* InGaZnO₄ in a low-density amorphous state at 5.53 g/cm³, O atom (bonded to 2 In and 1 Ga; 3.21 Å from the defect) at an O vacancy (charge +2; the missing O was bonded to 2 In and 1 Ga; nearest metals In at 2.4 Å, In at 2.5 Å, Ga at 2.9 Å, Ga at 3.0 Å and Zn at 3.1 Å): HSE06 on r2SCAN geometries (remark: such values missed their lab check; a learned potential made the glass) quadrupole coupling C_Q of ¹⁷O 5.65 MHz
* amorphous In-Ga-Zn oxide (In:Ga:Zn = 1:1:2), O atom (bonded to 1 In, 1 Ga and 2 Zn at 1.90 to 2.25 Å), defect-free, quenched sample 4: r2SCAN meta-GGA (remark: such values missed their lab check; a learned potential made the glass) quadrupole coupling C_Q of ¹⁷O 3.10 MHz, field-gradient asymmetry η 0.88
* a-InGaZnO (In:Ga:Zn = 1:3:2), O atom (bonded to 2 In and 1 Ga; 2.66 Å from the defect) at an O vacancy holding two H (charge 0; as two H on metals; the missing O was bonded to 2 In, 1 Ga and 1 Zn; nearest metals In at 1.6 Å, Ga at 1.8 Å, Zn at 2.7 Å, In at 3.3 Å and Ga at 3.8 Å): LAK on r2SCAN geometries (remark: such values missed their lab check; a learned potential made the glass; the structure isn't a minimum in HSE06; includes a lasting rearrangement of the glass) quadrupole coupling C_Q of ¹⁷O 4.84 MHz